Formula; Space group; System; Functional; Remark; Result; observed
rubidium sodium rhodium chloride (Rb₂NaRhCl₆); P-3m1; (10-10) facet, 12.0 Å film; HSEsol; -; ionization potential (IP) 6.52 eV; -
CuAgIn₄Sb₂Se₄; C222; -; DFT-r2SCAN; -; formation enthalpy -0.40 eV/atom; -
Sn₂GeS₂Se₄; P3m1; Ga_Sn (next to 3 S and 3 Se), 1 in 8; HSE06+D3(BJ); -; "calculated max. energy gap near EF 0.538 eV; calculated ε(lowest unoccupied) − ε(highest occupied) 0.000 eV"; -
Ga₃AlPAs₃; P3m1; S_P, 1 in 4; r2SCAN+D3(BJ)-ATM; -; calculated ε(lowest unoccupied) − ε(highest occupied) 0.000 eV; -
τ-MnAl; -; Bi_Mn, 1 in 16; DFT-HSE06; doubtful; substitution energy 2.06 eV; -
mercury zinc telluride (HgZn₃Te₄); Pmm2; -; DFT-HSE06; -; harmonic mean of the directional hole effective masses 0.224 m_0; -
Al₂PSb; R3m; (11-20) facet, 10.3 Å film; HSEsol; -; calculated smallest valence-to-conduction band gap at the same k-point 1.420 eV; -
SnS; P4/nmm; (001) surface, 11.8 Å film; DFT (LDA); -; ionization potential (IP) 4.56 eV; SnS (Pnma): ionisation energy 4.71 eV (single crystal, 300 K, XPS)
BaMg2Ag4; I4/mmm; neutral H interstitial, 28-atom cell, from the pure elements; MACE-MPA-0 (machine-learned potential); -; E_form 0.09 eV; -
ZrCo2Ni4; -; (101) film, about 11 Å thick (on the ordered crystal's own axes), with Pt for the outermost Ni; DFT-HSE06; -; magnetization M 0.77 Bohr magnetons per atom; -
chalcopyrite CuAlSe2; I-42d; Pd substituting for Cu, 1 in 16; optB88-vdW; doubtful: it includes the strain energy of another functional's geometry; substitution energy 1.02 eV; -
MgSn5; P-62m; -; DFT-r2SCAN; -; mean density of states in a window of roughly ±0.2 eV centred on EF 0.494 states/eV per atom; -